formula, symmetry, case, theory, result
AlMo(BO3)2, Pnn2, -, r2SCAN+U, net spin moment 0.00 μB/atom
ThScNi, Ima2, -, DFT (r2SCAN), atomic volume 21.5 Å³/atom
AlHf3N5, R-3m, -, DFT (r2SCAN), net spin moment 0.00 μB/atom
GaSn3S7, R-3, -, r2SCAN+rVV10, shear elastic modulus 23 GPa; Young's modulus (Y) 57 GPa
Cu2ZnMn3O8, P4332, -, HSE06+D3, atomic volume 10.0 Å³/atom
Cr5S8, C2/m, -, DFT (r2SCAN), mass density 3.80 g/cm³; ΔE vs. competing phases 29 meV/atom; energy of cohesion 4.13 eV/atom; DOS at the Fermi level 0.20 per eV per atom
Fe4TlSb12, Im-3, -, DFT (r2SCAN), mass density 7.90 g/cm³; ΔE vs. competing phases 42 meV/atom; energy of cohesion 2.98 eV/atom; DOS at the Fermi level 0.23 per eV per atom
Ti18TaFeC20, I4/m, "double counting: fixed, bands: pbesol, kelvin: 600", PBEsol+DMFT at 600 K with a fixed double counting, magnetic-ion share of the DMFT DOS at the gap edge where that share is smaller (0 if gapless or if a wide band sets the gap) 0.00 %